Computed values

Compound, Space group, Method, Result
Ag2CdPdF6, "C2/m, monoclinic", r²SCAN, minimum Pd–F interatomic distance 1.96 Å; minimum Cd–F interatomic distance 2.15 Å; minimum Ag–F interatomic distance 2.27 Å
MnCrI4, "C2/m, monoclinic", r2SCAN+U+rVV10, minimum Cr–I interatomic distance 2.76 Å; minimum Mn–I interatomic distance 2.84 Å